First-principles data

When polar orthorhombic Hf$_{0.5}$Zr$_{0.5}$O$_2$ with Ti substituting for 12.5% of the cations (epitaxially strained to the (001) plane of the polar phase at -2% biaxial strain, in its own lowest-energy orientation, single Hf$_{14}$Zr$_{14}$Ti$_4$O$_{64}$ SQS) is calculated with LDA (remark: not checked against measurements), the total energy relative to the ferroelectric orthorhombic (Pca2_1) film is -21.7 meV per formula unit.